DFT results

With r²SCAN, we obtain for AgAu4ZnAl2 [R-3m] an Al 3p electron count per atom (filled states) of 2.7 and an occupied Al 3p band center relative to the Fermi level of -4.38 eV.